Calculated properties

Crystal  Space group  Method  Result
barium thulium telluride BaTm2Te4  Pnma  r²SCAN+rVV10  a-axis hole mass mh,a 0.23 mₑ; hole effective mass along c 0.91 mₑ; effective hole mass parallel to b 1.5 mₑ
Ca2MnWO6  R3  r²SCAN+U  B/G 2.21; P-wave velocity VP 5.97 km/s; shear sound velocity 3.17 km/s; mean sound velocity vm 3.54 km/s; θD 456 K; minimum lattice thermal conductivity κ_min 1.3 W m⁻¹ K⁻¹
Ba2CuMgNi2F14  P-1  r²SCAN+U  first-neighbor distance r(Ni–F) 1.75 angstrom; first-neighbor distance r(Cu–F) 1.89 angstrom; first-neighbor distance r(Mg–F) 2.03 angstrom; first-neighbor distance r(Ba–F) 2.60 angstrom
Rh4Ge3P  Pm  r2SCAN  interband contribution to ε2 at 0.5 eV 11; interband contribution to ε2 at 0.75 eV 9.0; interband contribution to ε2 at 1 eV 8.5; interband contribution to ε2 at 1.25 eV 9.8; interband contribution to ε2 at 1.5 eV 14; interband contribution to ε2 at 2 eV 21
La6Bi2Te3S  C2/m  r²SCAN+rVV10  occupation n_5d per La atom 2.1; occupation n_4f per La atom 0.2; DOS-weighted average of E − EF over occupied La 4f states -2.03 eV; occupation n_6s per Bi atom 1.5; DOS-weighted average of E − EF over occupied Bi 6s states -10.90 eV; occupation n_6p per Bi atom 3.6
PuCoSn  P-62m  r2SCAN  unscreened plasma frequency 1.92 eV; vF,rms 1.49 ×10⁵ m/s; figure of merit ρ0λ 29.1 ×10⁻¹⁶ Ω m²; min. plasma freq. 1.83 eV; ωp,max 2.08 eV; ρλ product along the best axis 21.6 ×10⁻¹⁶ Ω m²
intermetallic LaRh4In  F-43m  r2SCAN  occupation n_5d per La atom 2.4; DOS-weighted average of E − EF over occupied La 5d states -2.44 eV; occupation n_4f per La atom 0.2; DOS-weighted average of E − EF over occupied La 4f states -1.68 eV; occupation n_4d per Rh atom 8.2; DOS-weighted average of E − EF over occupied Rh 4d states -2.20 eV
HfZr5Ru6  Immm  r2SCAN  reflectance trough wavelength 460 nm; R at the reflectance dip 48 %
sodium copper rhodium chloride Na2CuRhCl6  R3  HSE06  theoretical energy gap 1.92 eV
Y3Mg2Ag3  Immm  r2SCAN  formation energy per atom -0.22 eV/atom
rubidium nickel plutonium oxide Rb3NiPu2O9  P-3m1  r²SCAN+U  first-neighbor distance r(Pu–O) 1.98 angstrom; first-neighbor distance r(Ni–O) 2.15 angstrom; first-neighbor distance r(Rb–O) 2.92 angstrom
ZnAl4S7  Pmn21  r²SCAN+rVV10  C44 15.1 GPa; C55 22.0 GPa; C66 10.9 GPa
PdAl2  Fm-3m  r2SCAN  occupation n_4d per Pd atom 9.3; DOS-weighted average of E − EF over occupied Pd 4d states -4.30 eV; occupation n_3p per Al atom 2.0; DOS-weighted average of E − EF over occupied Al 3p states -3.38 eV
C11H14BrNO2  P-1  r²SCAN+rVV10  E_above_hull 188 meV/atom; cohesive energy Ec 4.69 eV/atom; calculated density 1.68 g cm⁻³
intermetallic YScIr  Pnma  r2SCAN  average atomic basin volume of yttrium from Bader analysis 16.6 Å^3; average atomic basin volume of scandium from Bader analysis 12.1 Å^3; average atomic basin volume of iridium from Bader analysis 37.2 Å^3
intermetallic Ta2Ni  Fmmm  r2SCAN  L* (CIELAB colour) 82; colour parameter a* 1; b* coordinate in CIELAB colour space 10; colour coordinate C* (CIELAB) 10
calcium cobalt oxide Ca2Co3O8  P6_3mc  r²SCAN+U  VBM offset between the two spin channels 0.33 eV; spin splitting between the conduction band edges 0.33 eV
potassium praseodymium holmium telluride K3Pr2HoTe6  C2/m  r²SCAN+rVV10  effective mass of electrons along the crystallographic a axis 0.43 mₑ; electron effective mass along the b axis 0.43 mₑ; effective mass of electrons along the ab-plane normal 0.72 mₑ
C11H18N2Sn  P-1  r²SCAN+rVV10  C24 0.2 GPa; C25 -0.8 GPa; C26 -3.5 GPa; C34 1.0 GPa; C35 1.0 GPa; C36 2.7 GPa
TlScGeBr6  P312  r²SCAN+rVV10  E_above_hull 35 meV/atom; cohesive energy Ec 3.42 eV/atom; calculated density 4.47 g cm⁻³; formation energy with SOC -1.228 eV/atom
BaYPd2P2  P-3m1  r2SCAN  reflectivity (450 nm) 29 %; reflectivity (550 nm) 48 %; reflectivity (633 nm) 49 %; reflectivity (650 nm) 48 %
Ba2Sr6MnTi7O22  Cmm2  r²SCAN+U  magnetization M 0.00 μ_B/atom
neodymium rhenium oxide Nd4Re2O11  P4_2/n  r2SCAN  electron density-of-states effective mass 13 mₑ; 300 K effective density of conduction-band states NC 1.2e+21 cm⁻³; splitting between the lowest and second-lowest conduction bands 0.00 eV; hole effective mass 13 mₑ; m*_DOS,h 11 mₑ; valence-band effective DOS at 300 K 8.9e+20 cm⁻³
Ti8In2C3N3  P-3m1  r2SCAN  occupation n_2p per C atom 3.3; DOS-weighted average of E − EF over occupied C 2p states -3.38 eV; occupation n_2p per N atom 4.2; DOS-weighted average of E − EF over occupied N 2p states -5.48 eV